Compound	Case	Theory	Remark	Core-level Hf 4f7/2 binding-energy shift (relative to the substrate's own line) [eV]
amorphous HfO2 with 6.7 OH per nm²	surface Hf atom (bonded to 6 O, and to I of the adsorbate; 3.1 Å below the adsorbate-free surface's top heavy atom) beside intact adsorbed HfI4, coverage 0.84 per nm²	PBEsol ΔSCF on r²SCAN+rVV10 geometries	its lab check passed, but had no case like this; one small patch, and a learned potential made the glass; less sure for a transition metal in a compound	0.34